First-principles data

CHCH(O)CHCHC adsorbate on W(110) by rev-vdW-DF2 -> d_min(C–W), adsorbate C to surface W 2.05 Å, d_min(O–W), adsorbate O to surface W 2.12 Å, maximum C–C bond distance in the adsorbate 1.57 Å, carbon–oxygen bond length in the adsorbate 1.44 Å